r2SCAN+U predicts that Y2MgVO6 (C2/m, no. 12) has an effective mass of holes in the b direction of 8.2 mₑ and a hole effective mass at 15° from the c* axis of 26 mₑ. r2SCAN+rVV10 gives Cs2PaPu2Se6 (C2/m) a m$_{h}$* along a of 20 mₑ. r2SCAN meta-GGA gives monoclinic Cr$_{2}$Na$_{3}$SbS$_{6}$ (C2/m) a m* of holes at 5° from the a-axis of 1.4 mₑ, a hole effective mass at 5° from the c* axis of 2.3 mₑ and an effective mass of holes in the b direction of 2.8 mₑ. r2SCAN meta-GGA gives monoclinic Sr$_{2}$V$_{2}$O$_{13}$Se$_{3}$ (P2$_{1}$/c) a c-axis hole effective mass of 13 mₑ and an effective mass of holes in the b direction of 28 mₑ. r2SCAN+rVV10 gives C18H20Cu2I2N2O4S2 (P-1) a m* of holes at 2° from the a-axis of 4.2 mₑ and an effective hole mass along a direction 4 degrees from the crystallographic b axis of 34 mₑ. r2SCAN+rVV10 gives Cs3TlCa2Br9 (P-3m1) an effective hole mass parallel to the ab plane of 3.7 mₑ and a c-axis hole effective mass of 46 mₑ. r2SCAN meta-GGA predicts that orthorhombic CuLa$_{2}$O$_{4}$ has a c-axis hole effective mass of 0.48 mₑ and a m$_{h}$* along a of 3.6 mₑ. r2SCAN meta-GGA predicts that tetragonal HgCuAgGeS$_{4}$ (I$\bar{4}$) has an effective hole mass parallel to the ab plane of 0.90 mₑ and a c-axis hole effective mass of 0.81 mₑ. r2SCAN+rVV10 predicts that orthorhombic K$_{4}$H$_{3}$Cl (Cmmm) has an effective mass of holes in the b direction of 2.7 mₑ, a c-axis hole effective mass of 2.9 mₑ and a m$_{h}$* along a of 3.6 mₑ. r2SCAN+rVV10 predicts that K3Y2UTe6 (C2/m) has a m$_{h}$* along a of 6.5 mₑ and an effective mass of holes in the b direction of 6.5 mₑ. r2SCAN meta-GGA predicts that triclinic TlPuO$_{6}$Se (P1) has a hole effective mass at 24° from the c* axis of 1.3 mₑ, an effective mass of holes at 24° to the bc-plane normal of 3.3 mₑ and an effective hole mass along a direction 11 degrees from the crystallographic b axis of 5.4 mₑ. r2SCAN+U+rVV10 gives K2FeCl4 (P21) an effective mass of holes in the b direction of 11 mₑ and a m$_{h}$* along a of 16 mₑ.